- Pd15Cu4Au (P4/mmm): DFT-r2SCAN ħω_p 5.63 eV, √⟨v_F²⟩ 3.91 ×10⁵ m/s, ρλ 7.61 ×10⁻¹⁶ Ω m², ħω_p,min 5.43 eV, ω$_p$,max 5.72 eV, figure of merit ρλ along the optimal transport axis 7.38 ×10⁻¹⁶ Ω m²
- ordered Pd$_3$Sn$_{0.75}$Si$_{0.25}$ (#123): DFT-r2SCAN ħω_p 1.85 eV, √⟨v_F²⟩ 2.76 ×10⁵ m/s, ρλ 50.1 ×10⁻¹⁶ Ω m², ħω_p,min 1.82 eV, ω$_p$,max 1.86 eV, figure of merit ρλ along the optimal transport axis 49.7 ×10⁻¹⁶ Ω m²
- barium aluminum silicide BaAlSi (#62): DFT-r2SCAN ħω_p 2.40 eV, √⟨v_F²⟩ 4.88 ×10⁵ m/s, ρλ 44.9 ×10⁻¹⁶ Ω m², ħω_p,min 1.69 eV, ω$_p$,max 3.05 eV, figure of merit ρλ along the optimal transport axis 29.9 ×10⁻¹⁶ Ω m²
- samarium iridium boride SmIr$_3$B$_2$ (#191): DFT-r2SCAN ħω_p 4.22 eV, √⟨v_F²⟩ 5.74 ×10⁵ m/s, ρλ 17.0 ×10⁻¹⁶ Ω m², ħω_p,min 3.39 eV, ω$_p$,max 5.52 eV, figure of merit ρλ along the optimal transport axis 10.3 ×10⁻¹⁶ Ω m²
- Ag2InGa2 (C2/m): DFT-r2SCAN ħω_p 7.10 eV, √⟨v_F²⟩ 11.2 ×10⁵ m/s, ρλ 11.5 ×10⁻¹⁶ Ω m², ħω_p,min 5.94 eV, ω$_p$,max 8.12 eV, figure of merit ρλ along the optimal transport axis 8.93 ×10⁻¹⁶ Ω m²
- nickel palladium silicide Ni$_2$PdSi (#63): DFT-r2SCAN ħω_p 4.75 eV, √⟨v_F²⟩ 4.52 ×10⁵ m/s, ρλ 10.2 ×10⁻¹⁶ Ω m², ħω_p,min 4.43 eV, ω$_p$,max 4.94 eV, figure of merit ρλ along the optimal transport axis 9.30 ×10⁻¹⁶ Ω m²
- intermetallic Pd$_{12}$Sn$_3$Bi (#123): DFT-r2SCAN ħω_p 2.57 eV, √⟨v_F²⟩ 4.34 ×10⁵ m/s, ρλ 34.4 ×10⁻¹⁶ Ω m², ħω_p,min 2.25 eV, ω$_p$,max 2.72 eV, figure of merit ρλ along the optimal transport axis 30.6 ×10⁻¹⁶ Ω m²
- V2RuPt8 (C2/m): DFT-r2SCAN ħω_p 3.30 eV, √⟨v_F²⟩ 2.67 ×10⁵ m/s, ρλ 13.5 ×10⁻¹⁶ Ω m², ħω_p,min 2.68 eV, ω$_p$,max 3.78 eV, figure of merit ρλ along the optimal transport axis 10.6 ×10⁻¹⁶ Ω m²
- bismuth telluride Bi$_2$Te (#164): r2SCAN+rVV10 ħω_p 0.96 eV, √⟨v_F²⟩ 5.61 ×10⁵ m/s, ρλ 321 ×10⁻¹⁶ Ω m², ħω_p,min 0.53 eV, ω$_p$,max 1.11 eV, figure of merit ρλ along the optimal transport axis 241 ×10⁻¹⁶ Ω m²
- Au3InGa2 (P21/m): DFT-r2SCAN ħω_p 6.33 eV, √⟨v_F²⟩ 9.87 ×10⁵ m/s, ρλ 12.6 ×10⁻¹⁶ Ω m², ħω_p,min 5.44 eV, ω$_p$,max 7.38 eV, figure of merit ρλ along the optimal transport axis 10.0 ×10⁻¹⁶ Ω m²
- barium ruthenium silicide BaRuSi (#63): r2SCAN+rVV10 ħω_p 2.16 eV, √⟨v_F²⟩ 3.00 ×10⁵ m/s, ρλ 33.2 ×10⁻¹⁶ Ω m², ħω_p,min 1.94 eV, ω$_p$,max 2.26 eV, figure of merit ρλ along the optimal transport axis 30.5 ×10⁻¹⁶ Ω m²
- Pd2AuGe4 (R-3m): DFT-r2SCAN ħω_p 6.18 eV, √⟨v_F²⟩ 8.63 ×10⁵ m/s, ρλ 11.7 ×10⁻¹⁶ Ω m², ħω_p,min 5.40 eV, ω$_p$,max 6.53 eV, figure of merit ρλ along the optimal transport axis 10.5 ×10⁻¹⁶ Ω m²